Calculated properties

According to r2SCAN+rVV10, the α-cristobalite SiO2(101) surface, reconstructed and NH2-decorated, after 0.6 HCl/nm² have adsorbed (in-plane supercell area: 1.63 nm2) (remark: the surface is metastable, as it has a lower form) has a number of cleaved back bonds in the supercell of 0.
At the r²SCAN level, GaN:Mg,W (37.5 and 12.5 cat%, respectively), layered hexagonal structure with the layers fixed flat (relaxed lattice parameters and positions (zero stress), one Ga24Mg18W6N48 SQS, no configurational averaging) (remark: not checked against measurements; an electronic state is unsure) shows an E − E_wz of 129.5 meV per formula unit.
At the r²SCAN level, Cu_Al in rhombohedral LaAlO3 in R-3c, #167 (remark: this charge state isn't settled) shows a nearest-neighbour Cu–O distance, charge state -1 of 1.97 angstrom, an off-centre displacement of the Cu atom at charge -1 of 0.01 angstrom, a nearest-neighbour Cu–O distance, charge state -2 of 2.08 angstrom and an off-centre displacement of the Cu atom at charge -2 of 0.01 angstrom.
According to rev-vdW-DF2, an ordered monolayer of the amine C18H39N (R-NH2 → RNH2*, R = octadecyl) on bare (111)-oriented gold surface (packing density 3.92 molecules/nm², 2 per supercell) (remark: not checked against measurements; without the herringbone reconstruction; not every molecule is bonded to the surface) has a ΔE_rxn per molecule (vs uncoated surface + gas, negative if favourable) of -2.01 eV and a ΔE_rxn per unit area (vs uncoated surface + gas, negative if exothermic) of -7.9 eV/nm².
At the r2SCAN ΔSCF level, an In atom (with a share of the trapped electrons; neighbours O at 2.11, 2.18 and 2.20 Å; nearest metal In at 2.77 Å; 2.84 Å from the defect) at interstitial H (charge -1; as a hydroxyl; nearest metals Ga at 2.5 Å, Ga at 2.5 Å, In at 2.6 Å, In at 2.7 Å and In at 2.8 Å) in a-InGaZnO (In:Ga:Zn = 4:1:1) (remark: not checked against measurements; a learned potential made the glass; the structure isn't a minimum in HSE06; metals trap two of the electrons, and in HSE06 such forms are almost never as stable as charge +1; without the cell's charged background, about 0.2 eV higher per unit of positive charge) shows an In 3d BE shift vs. mean In BE of the defect-free film of 0.14 eV.
According to LAK on r2SCAN geometries, an O atom (bonded to 4 In at 2.16 to 2.21 Å) in amorphous indium zinc oxide with an atomic In:Zn ratio of 1:2 (melt-quench model no. 3, without defects) (remark: such values missed their lab check; a learned potential made the glass; the sign means little, as η is near 1) has a ¹⁷O quadrupole coupling C_Q (eQV_zz/h) of 1.12 MHz.
According to binary-encounter-Bethe (BEB) theory on G0W0 levels//ωB97X-D3(BJ), gaseous CFCl (name: chlorofluoromethylene) (remark: not checked against measurements) has a ⟨σ_ion v⟩ for Maxwellian electrons at kT_e = 2 eV of 7.7e-17 m³/s, a ⟨σ_ion v⟩ for Maxwellian electrons at kT_e = 3 eV of 7.8e-16 m³/s, a ⟨σ_ion v⟩ for Maxwellian electrons at kT_e = 5 eV of 6e-15 m³/s and a ⟨σ_ion v⟩ for Maxwellian electrons at kT_e = 10 eV of 3.5e-14 m³/s.
According to optB88-vdW//rev-vdW-DF2, RuO on Al/Ru-terminated RuAl(110) (remark: the same calculation in rev-vdW-DF2 missed its lab check; some starts fell apart, so it may be short-lived) has a formation energy relative to Ru(s), H2O(g) and H2(g) of 1.18 eV.